Computed values

IrRu (P-6m2, No. 187), face: (0 0 1) by r2SCAN => weighted surface energy of the Wulff shape 2.95 J/m², flatness of the minimum-surface-energy crystal shape 1.05, crystal elongation from the Wulff construction 1, sphericity Ψ of the equilibrium particle shape 0.95, formation energy of a 5 nm nanoparticle 0.291 eV/atom, area fraction of {0001} facets in the Wulff shape 17 %
ZnNi₉La₄CsGe₁₀ (Cc, No. 9) by r2SCAN => weighted surface energy of the Wulff shape 0.63 J/m², area fraction of the dominant facet family in the Wulff shape 63 %, flatness of the minimum-surface-energy crystal shape 3.48, crystal elongation from the Wulff construction 1, sphericity Ψ of the equilibrium particle shape 0.71, formation energy of a 5 nm nanoparticle -0.455 eV/atom
Ir2Cd3 (P4132) by r2SCAN (remark: with most of the surface rearranged) => weighted surface energy of the Wulff shape 1.04 J/m², flatness of the minimum-surface-energy crystal shape 1, crystal elongation from the Wulff construction 1, sphericity Ψ of the equilibrium particle shape 0.97, formation energy of a 5 nm nanoparticle 0.192 eV/atom
Cs2GaBTe5 (P-1) by r²SCAN+rVV10 => weighted surface energy of the Wulff shape 0.21 J/m², area fraction of the dominant facet family in the Wulff shape 24 %, flatness of the minimum-surface-energy crystal shape 1.07, crystal elongation from the Wulff construction 1.89, sphericity Ψ of the equilibrium particle shape 0.87, formation energy of a 5 nm nanoparticle -0.525 eV/atom
Ti₃Ge₂Si₂Se (I-4m2, No. 119) by r2SCAN => weighted surface energy of the Wulff shape 0.60 J/m², area fraction of the dominant facet family in the Wulff shape 66 %, flatness of the minimum-surface-energy crystal shape 4.33, crystal elongation from the Wulff construction 1, sphericity Ψ of the equilibrium particle shape 0.66, formation energy of a 5 nm nanoparticle -0.577 eV/atom
SrLi₄K₂Ge₂₄P₂₄ (P4/m, No. 83) by r²SCAN+rVV10 (remark: with most of the surface rearranged) => weighted surface energy of the Wulff shape 0.47 J/m², area fraction of the dominant facet family in the Wulff shape 55 %, flatness of the minimum-surface-energy crystal shape 1, crystal elongation from the Wulff construction 2.71, sphericity Ψ of the equilibrium particle shape 0.82, formation energy of a 5 nm nanoparticle -0.104 eV/atom
ordered Zr₀.₅Ti₀.₅N (Fd-3m, No. 227) by r2SCAN => weighted surface energy of the Wulff shape 1.46 J/m², flatness of the minimum-surface-energy crystal shape 1, crystal elongation from the Wulff construction 1, formation energy of a 5 nm nanoparticle -1.741 eV/atom
RuSrLi₂Si (P4/nmm, No. 129), face: (0 0 1) by r2SCAN => weighted surface energy of the Wulff shape 0.69 J/m², flatness of the minimum-surface-energy crystal shape 1.94, crystal elongation from the Wulff construction 1, sphericity Ψ of the equilibrium particle shape 0.85, formation energy of a 5 nm nanoparticle -0.223 eV/atom
Rh₈KSb₅ (P4/mmm, No. 123) by r2SCAN => weighted surface energy of the Wulff shape 0.70 J/m², area fraction of the dominant facet family in the Wulff shape 62 %, flatness of the minimum-surface-energy crystal shape 3.18, crystal elongation from the Wulff construction 1, sphericity Ψ of the equilibrium particle shape 0.74, formation energy of a 5 nm nanoparticle -0.277 eV/atom
SnCuCaLiS₄ (I-4, No. 82), face: (0 0 1) by r²SCAN+rVV10 => weighted surface energy of the Wulff shape 0.54 J/m², flatness of the minimum-surface-energy crystal shape 1.29, crystal elongation from the Wulff construction 1, sphericity Ψ of the equilibrium particle shape 0.90, formation energy of a 5 nm nanoparticle -1.010 eV/atom, area fraction of {001} facets in the Wulff shape 15 %
BaIr8Ga6Bi2 (P4/mmm) by r2SCAN => weighted surface energy of the Wulff shape 0.39 J/m², area fraction of the dominant facet family in the Wulff shape 79 %, flatness of the minimum-surface-energy crystal shape 7.5, crystal elongation from the Wulff construction 1, sphericity Ψ of the equilibrium particle shape 0.52, formation energy of a 5 nm nanoparticle -0.302 eV/atom
Ga₂PdTa₃C (Fd-3m, No. 227) by r2SCAN => weighted surface energy of the Wulff shape 2.42 J/m², flatness of the minimum-surface-energy crystal shape 1, crystal elongation from the Wulff construction 1, sphericity Ψ of the equilibrium particle shape 0.97, formation energy of a 5 nm nanoparticle -0.341 eV/atom